Calculated properties

ordered Mg0.8Zn0.2O (space group I4/m), -2% biaxial strain in the (001) plane
functional: rigid-ion Morse (force field)
strain energy per atom: 8.555 meV atom⁻¹
average in-plane stress (tensile positive): -7.643 GPa

TaVC2 (space group R-3m), -0.5% biaxial strain in the (0001) plane
functional: optB86b-vdW
density of states within about 0.2 eV of the Fermi energy: 0.414 states/eV per atom
avg. Fermi velocity v_F: 4.795 10⁵ m/s

In2AlGaN4 (space group Cm)
functional: PBEsol
computed smallest valence-to-conduction band gap at the same k-point: 0.821 eV

TiAsCl (space group P3m1)
functional: PBE+D3(BJ)
lattice parameter a: 3.457 Å
unit-cell edge length c: 5.896 Å
mass density: 4.306 g/cm3
nearest-neighbor distance averaged over all atoms: 2.501 Å
shortest Cl–neighbor distance in the first coordination shell: 2.553 Å
distance from chlorine to the furthest atom in its first coordination sphere: 2.553 Å